## ErAs(100) on top of cubic CdSe(100), fit 2
r2SCAN+rVV10 results
shortest film–substrate distance: 2.66 Å
potential step due to the interface dipole: -0.335 eV

## Pd(110) on top of BiO₂(100)
r2SCAN+rVV10 results
shortest film–substrate distance: 2.05 Å
potential step due to the interface dipole: 0.740 eV